Simulation summary

| crystal | space group | system | method | remark | result | observed |
|---|---|---|---|---|---|---|
| tetragonal BaPb2MgO | P4/mmm | - | WC | - | lowest optical phonon at the zone centre (negative if imaginary) -65.73 cm⁻¹ | - |
| tetragonal SrAl2 | I41/amd | in the SrZn2 lattice | HSE06 | - | density of states within about 0.2 eV of the Fermi level 0.526 states/eV per atom | - |
| orthorhombic MnPt5 | Cmmm | (010) plane strained biaxially by +2% | PBEsol | without LO-TO splitting | highest zone-center phonon frequency 216 cm⁻¹ | - |
| stibnite antimony trisulfide | - | - | HSE06+D3 | - | calculated band gap 1.86 eV | band gap 1.7 eV (antimonite) |